Computed values

Zr4Co7Ge6 [Im-3m], neutral Co vacancy (6-fold site), 34-atom cell / r2SCAN / average nearest-neighbor outward relaxation at the defect site 0.015 Å / maximum host-atom displacement Δr_max 0.015 Å
Sc₃Pt₂Ag₃ [P31m], neutral V(Ag) defect, 24-atom cell / r2SCAN / average nearest-neighbor outward relaxation at the defect site 0.005 Å / maximum host-atom displacement Δr_max 0.106 Å
Sr₂CuO₂At [R3̄m], neutral Cu(At) defect, 42-atom cell / r2SCAN / average nearest-neighbor outward relaxation at the defect site -0.027 Å / maximum host-atom displacement Δr_max 0.046 Å
TaNb₇As₃P₅ [C2], neutral V(Nb) defect (site 1 of 4), 32-atom cell / r2SCAN / average nearest-neighbor outward relaxation at the defect site -0.019 Å / maximum host-atom displacement Δr_max 0.130 Å
Ti₅Zn₂Ga₅ [C2/m], neutral V(Zn) defect, 36-atom cell / r2SCAN / average nearest-neighbor outward relaxation at the defect site -0.046 Å / maximum host-atom displacement Δr_max 0.205 Å
ScPtGe [Pnma], neutral Pt(Ge) defect, 24-atom cell / r2SCAN / average nearest-neighbor outward relaxation at the defect site -0.011 Å / maximum host-atom displacement Δr_max 0.176 Å
Fe₆Ga₂B [P31m], neutral V(Fe) defect (9-fold site), 27-atom cell / r2SCAN / average nearest-neighbor outward relaxation at the defect site -0.056 Å / maximum host-atom displacement Δr_max 0.139 Å
CaInO₂Cl [C2/m], neutral V(In) defect, 30-atom cell / r2SCAN / average nearest-neighbor outward relaxation at the defect site 0.153 Å / maximum host-atom displacement Δr_max 0.336 Å
La₆Rh₂CoAu [R3], neutral V(Rh) defect (next to 1 Au and 6 La), 30-atom cell / PBEsol / average nearest-neighbor outward relaxation at the defect site 0.036 Å / maximum host-atom displacement Δr_max 0.092 Å
Y5Ir2Sb [Fmmm], neutral Sb vacancy, 32-atom cell / r2SCAN / average nearest-neighbor outward relaxation at the defect site 0.030 Å / maximum host-atom displacement Δr_max 0.073 Å
YSc₃Al₃N₇ [Cm], neutral V(N) defect (site 4 of 7), 42-atom cell / r2SCAN / average nearest-neighbor outward relaxation at the defect site 0.067 Å / maximum host-atom displacement Δr_max 0.114 Å
Ca5P3H [P63/mcm], neutral Ca vacancy (5-fold site), 36-atom cell / r2SCAN / average nearest-neighbor outward relaxation at the defect site 0.180 Å / maximum host-atom displacement Δr_max 0.311 Å
HfZrS2Se2 [P2/m], neutral Hf vacancy (next to 2 S and 4 Se), 24-atom cell / r2SCAN+D3(BJ) / average nearest-neighbor outward relaxation at the defect site -0.175 Å / maximum host-atom displacement Δr_max 1.343 Å
Mg₃AuZn₈ [Cm], neutral V(Mg) defect (next to 3 Au, 1 Mg and 12 Zn), 36-atom cell / r2SCAN / average nearest-neighbor outward relaxation at the defect site -0.026 Å / maximum host-atom displacement Δr_max 0.236 Å
K₂CaSnO₄ [P2/m], neutral V(K) defect (site 2 of 2), 32-atom cell / r2SCAN / average nearest-neighbor outward relaxation at the defect site 0.043 Å / maximum host-atom displacement Δr_max 0.243 Å
Hg₃ZnSe₂Te₂ [R3m], neutral V(Hg) defect (site 3 of 3), 32-atom cell / r2SCAN / average nearest-neighbor outward relaxation at the defect site -0.314 Å / maximum host-atom displacement Δr_max 0.330 Å